Computed values

Cu₃Mg (space group Pm3̄m) / RPA@r2SCAN (remark: doubtful: it includes the strain energy of another functional's geometry) / heat of formation -0.04 eV atom⁻¹